Simulation summary

Calculations on the reaction Hf* + 4 F* + 2 CH4(g) → HfF2(CH3)2(g) + 2 HF(g) at the added Hf atom (originally bonded to 6 F) on HfF<sub>4</sub>(100) with one added HfF<sub>4</sub> unit (surface unit cell of 1.52 nm²) with r2SCAN+rVV10 (remark: this method missed its lab check on which materials etch) yield a net reaction energy per atom removed of 6.82 eV.

With ωB97X-D3(BJ), we obtain for the reactant complex of the gas-phase protolysis MoO2Cl2 + (CH3)3CNH2 → MoO2((CH3)3CNH)Cl + HCl (S = 0) a ΔS(298 K, 1 bar) relative to separated reactants of -178.9 J/(mol K) and a Hirshfeld group charge Q of the atoms originating from the first reactant of -0.27 e.

Calculations on a free-standing (101) slab of nonpolar orthorhombic (Pbcn) HfO<sub>2</sub> with 7 cation layers (clean slab, indexed to a 4.9 × 5.7 × 5.2 Å bulk cell) with one-shot HSE06 on r2SCAN+rVV10 orbitals and geometries (remark: not checked against measurements) yield a surface energy per unit area (mean of both faces) of 1.6 J/m^2, an energy with respect to the bulk monoclinic (P21/c) phase of 665.9 meV per cation and an energy of the parent bulk crystal relative to the bulk monoclinic (P21/c) phase of 65.4 meV per cation.

Calculations on an unsupported 8-cation-layer (011) slab cleaved from ferroelectric o-Hf<sub>0.5</sub>Zr<sub>0.5</sub>O<sub>2</sub> (Pca21) (polar c axis, layer-by-layer Hf/Zr ordering, 1 adsorbed NH<sub>3</sub> per face per 37 Å² surface unit cell) with r2SCAN+rVV10 (remark: not checked against measurements; it may have no barrier to the lower form; only metastable) yield an effective co-ordination number of cation layer 1, counting inwards from the face with positive bound polarisation charge of 5.8, an effective co-ordination number of cation layer 2, counting inwards from the face with positive bound polarisation charge of 6.9, an effective co-ordination number of cation layer 3, counting inwards from the face with positive bound polarisation charge of 6.3, an effective co-ordination number of cation layer 4, counting inwards from the face with positive bound polarisation charge of 6.5, an effective co-ordination number of cation layer 5, counting inwards from the face with positive bound polarisation charge of 6.3 and an effective co-ordination number of cation layer 6, counting inwards from the face with positive bound polarisation charge of 6.6.

Calculations on the reaction CHO2* → H* + CO2 at a full inhibitor layer of HCOOH (bound by HCOOH → CHO2* + ½ H2; 7.2 per nm²) on bare Mo(110) (1.54 nm² cell) with transition-state theory on rev-vdW-DF2//r2SCAN+rVV10 (remark: r2SCAN+rVV10 missed its lab check on layers' densities and losses; a higher saddle may lie on the way) yield an Arrhenius activation energy of the forward reaction at 250 °C of 1.34 eV, a log10 of the forward rate coefficient in s⁻¹ at 250 °C of 0.8 and a log10(k<sub>rev</sub>/s⁻¹) at 250 °C of 7.0.

Calculations on the gas-phase reaction BCl3 + NH3 → BCl2(NH2) + HCl with transition-state theory on ωB97M(2)//PBE0-D3(BJ) (remark: not checked against measurements; the barrier from the reactants' complex may be much higher) yield a log10 of the rate per molecule in s⁻¹ at a co-reactant partial pressure of 100 Pa and 200 °C of 0.2, a log10 of the rate per molecule in s⁻¹ at a co-reactant partial pressure of 100 Pa and 300 °C of 0.7 and a log10 of the rate per molecule in s⁻¹ at a co-reactant partial pressure of 100 Pa and 400 °C of 1.0.

Calculations on an Al atom (in C4H10AlO; bonded to O and C, and to 2 W of the surface) of reacted AlMe2(OiPr) (split into C4H10AlO (on W) and CH3 (on W)) on bare W(110) (coverage 0.88 per nm²) with r2SCAN+rVV10 (remark: other products may be lower) yield an Al–O bond length of 1.82 Å, an Al–C bond length of 1.96 Å, a smallest r(Al–W) to a substrate atom of 2.68 Å, a maximum Al–W bond distance to the substrate of 2.82 Å and a vertical offset Δz from the highest non-H atom of the pre-adsorption surface of 2.2 Å.

With optB88-vdW//rev-vdW-DF2, we obtain for Cl–H bond cleavage in adsorbed HCl, leaving Cl* and H*, on tetragonal WSi<sub>2</sub>(112) with Si termination (remark: the same calculation in rev-vdW-DF2 missed its lab check) a forward barrier E<sub>a</sub>,fwd, referenced to the adsorbed reactant of 0.25 eV and a transition-state level on the energy profile, with the gas-phase reactant as zero of -0.05 eV.